Simulation summary

LaMoO$_4$ (P2$_1$/c, monoclinic) / r²SCANh / theoretical direct band gap 1.38 eV / theoretical density 6.21 g/cm3 / signed distance to the hull of all other phases (positive above) 72 meV per atom
Cs$_2$HgI$_4$ (P2$_1$/m, monoclinic) / HSE06 / theoretical direct band gap 2.82 eV / theoretical electronic band gap E$_g$ with SOC included 2.61 eV